Simulation summary

Within r²SCAN, Si at a Σ = 13 (31-40)[0001] symmetric tilt GB in hexagonal close-packed Ru (substituted for Ru where the boundary is most open, one solute atom per 0.83 nm² of grain boundary) (remark: this method missed its lab check) is found to have a segregation energy from a substitutional site in bulk Ru (negative if bound) of -0.05 eV.